Simulation summary

Formula & Symmetry & Case & Functional & Remark & Result \\
\hline
CdIn & R-3m, #166 & (02-21) surface & r2SCAN+rVV10 & - & surface energy σ 0.65 J m-2 \\
CdMn7In16O32 & P-43m, #215 & temperature: 300, grain: 50 & Boltzmann equation in r2SCAN+U & - & mean fractional linewidth ⟨Γ/ω⟩ at T = 300 K from the r2SCAN+U phonon Boltzmann equation 1.41 % \\
Hg2Ta3Se6 & R3m, #160 & - & r2SCAN+rVV10 & - & V/N 23.1 Å^3/atom \\
orthorhombic dinickel germanide & - & - & DFT (r2SCAN) & - & magnetic moment 0.00 μB per atom \\
Cr2ZrVO6 & R3, #146 & - & DFT (r2SCAN) & - & compression modulus 207 GPa \\
NaLi2ErO3 & P21/c, #14 & - & hybrid DFT (HSE06) & 4f levels left out & theoretical smallest direct gap 6.31 eV \\
GaSiTe & R-3m, #166 & - & r2SCAN+rVV10 & - & theoretical smallest direct gap 1.25 eV \\
BaInO & Pmma, #51 & - & DFT (PBEsol) & - & bulk resistivity at room temperature 38.2 μΩ cm \\
Ge3SiTe6 & R3 & - & r2SCAN+rVV10 & - & density ρ 5.01 g/cm3; energy relative to competing phases 26 meV atom⁻¹; E_coh 3.24 eV per atom \\
Mg9Ag6Sb8 & F-43m & - & r2SCAN with the gap of HSE06, with independent particles & - & 365 nm k value of the film 3.02; thin-film refractive index (n) at λ = 365 nm 4.16 \\
CuIrO2 & R-3m, #166 & - & r2SCAN+U & - & heat of formation -0.65 eV per atom \\
Tl2Ta3O6(TeO3)F3 & P213, #198 & - & DFT (r2SCAN) & - & density ρ 7.47 g/cm3; energy relative to competing phases -3 meV atom⁻¹; E_coh 5.80 eV per atom \\
Ac3S4 & I-43d, #220 & - & r2SCAN+rVV10 & - & magnetic moment 0.00 μB per atom \\
Rb3Y2ScSe6 & C2/m, #12 & - & DFT (r2SCAN) & - & G-modulus 25 GPa; modulus of elasticity in tension 63 GPa \\
CsY6Bi2Te5 & P3m1, #156 & - & DFT (r2SCAN) & - & magnetic moment 0.00 μB per atom \\
BiPd3Te2 & P63/mmc, #194 & - & r2SCAN+rVV10 & - & heat of formation -0.36 eV per atom \\
niobium tetraiodide & Cmc21, #36 & - & hybrid DFT (HSE06) & - & theoretical smallest direct gap 1.01 eV \\
SrScRhO4 & Pnma, #62 & - & DFT (r2SCAN) & - & G-modulus 92 GPa; modulus of elasticity in tension 234 GPa \\
vanadium(III) oxyfluoride & I4/m, #87 & temperature: 300 & Boltzmann equation in the hybrid HSE06 & - & avg. phonon linewidth/frequency (300 K, BTE, HSE06) 1.15 %; coherence fraction κC/κL at 300 K (HSE06, BTE) 2.16 % \\
AlBN2 & P2, #3 & - & a fit to the RPA's screening (on r2SCAN's bands) & - & inverse screening radius 1.41 Å⁻¹ \\
zirconium monotelluride & P4/nmm, #129 & - & r2SCAN+D4 & - & compression modulus 49 GPa \\
MgZn2As2 & P-3m1 & - & r2SCAN+rVV10 & - & density ρ 5.39 g/cm3; energy relative to competing phases -29 meV atom⁻¹; E_coh 2.69 eV per atom \\
OsBeGe & P4/nmm, #129 & (112) surface & DFT (r2SCAN) & - & surface energy σ 1.62 J m-2 \\
KAgMo6S6 & P-6, #174 & - & DFT (r2SCAN) & - & energy relative to competing phases 63 meV atom⁻¹; D(EF) 0.01 per eV per atom \\
delafossite copper aluminum oxide & R-3m, #166 & temperature: 300, mass of: Al, mass: 70.0 & Boltzmann equation in the hybrid HSE06, with Al's mass set to 70 & - & relative coherence contribution to the lattice thermal conductivity at 300 K (BTE, HSE06, mass of one element modified) 0.25 %; 4ph share of the total scattering rate of heat-carrying phonons at 300 K (HSE06 phonon BTE, mass substitution on one element) 8.8 %; 50% heat accumulation mean free path Λ50 at 300 K from the Boltzmann transport equation (HSE06, mass substitution on one element) 179.8 nm; lattice thermal conductivity along the a axis at 300 K from the Boltzmann transport equation using HSE06, with the mass of one element altered 39.12 W/m·K; b-axis lattice thermal conductivity κ_lat at 300 K with mass substitution on one element (HSE06, phonon BTE) 39.12 W/m·K; κph parallel to c at 300 K from the Peierls–Boltzmann equation at the HSE06 level, with one element assigned a different mass 63.70 W/m·K \\
TlBaLaSc2Se2S4 & Cc, #9 & (110) surface & DFT (r2SCAN) & - & surface energy σ 0.45 J m-2 \\
NaIn2S3 & Immm & - & G₀W₀@r2SCAN & - & G0W0 band narrowing at the Fermi level (r2SCAN starting point) -2 %; G0W0 occupied bandwidth (r2SCAN starting point) 1.59 eV; G0W0 quasiparticle weight at the Fermi level (r2SCAN starting point) 0.70 \\
Na2CuVO4 & Pmn21, #31 & - & hybrid DFT (HSE06) & - & heat of formation -1.90 eV per atom \\
Tl4SrTe3 & I4/mcm, #140 & - & DFT (r2SCAN) & - & heat of formation -0.78 eV per atom \\
Fe3Ru3Al4Si6 & P-4n2 & - & DFT (r2SCAN) & - & magnetic moment 0.00 μB per atom \\
Bi5Rh7Se11 & R3, #146 & temperature: 300 & Boltzmann equation in PET-MAD, on a structure that the potential relaxed and DFT didn't & - & κC/(κP + κC) at 300 K (phonon BTE, ML potential) 1.71 %; proportion of heat-carrying phonon scattering due to 4-phonon interactions at 300 K (Peierls-Boltzmann equation, machine-learning force field) 2.2 %; phonon mean free path at 50% cumulative lattice thermal conductivity at 300 K (BTE, machine-learning potential) 100.1 nm; phonon thermal conductivity along a at 300 K from the BTE with MLIP force constants 5.52 W/m·K; lattice thermal conductivity along the b axis at 300 K from the Boltzmann transport equation with a machine-learning potential 5.52 W/m·K; phonon thermal conductivity along the c axis at 300 K from the BTE with an ML potential 5.18 W/m·K \\
barium nickelate & Pnma, #62 & (102) surface, no spin & DFT (r2SCAN) & - & surface energy σ 1.42 J m-2 \\